Crystal  Space group  System  Functional  Remark  Result
rutile GeO₂  P4₂/mnm  Sb substituting for Ge, q = +1, w/o free-carrier scattering, directional avg.  PBEsol (partly with r²SCAN force constants) + T-matrix and Boltzmann transport  the same calculation in r2SCAN missed its lab check on dopants that give free carriers; the defect's scattering is probably a little low  concentration of defects at which the phonon thermal conductivity at 300 K falls by 10% 1.1e+20 cm^-3
bond scission of adsorbed IrCl₃ that gives IrCl₂* and Cl* on iridium (111)  -  -  harmonic transition-state theory on RPBE//rev-vdW-DF2  a bond is so stretched that an adsorbate may be little more than its pieces; it probably has a faster way to split  log₁₀(k_−1/s⁻¹), reverse step, per site with θ = 1 for each reacting adsorbate, T = 300 °C 6.2